## Pd3AuB (space group Amm2)
r²SCAN results
shear modulus of elasticity: 26.8 GPa
elastic modulus: 76.4 GPa
Poisson ratio (ν): 0.42
density: 12.3 g/cm^3
inverse volume compressibility: 168 GPa
universal anisotropy index A^U: 1.6

## Ti3VRh2 (space group No. 123)
r²SCAN results
shear modulus of elasticity: 63.1 GPa
elastic modulus: 169 GPa
Poisson ratio (ν): 0.34
density: 7.45 g/cm^3
inverse volume compressibility: 175 GPa
universal anisotropy index A^U: 0.38